Computed values

1. one Mg atom replacing In in the vicinity of the bixbyite-type In2O3(001)/amorphous Al2O3 interface, depth into In2O3 (bixbyite) from interface 1: 3.8 Å: DFT-HSE06 (remark: one site in one model; a metastable level; this method missed its lab check) ε(+1/0) above E_V of bixbyite In2O3 1.28 eV, ε(0/-1) above E_V of bixbyite In2O3 0.74 eV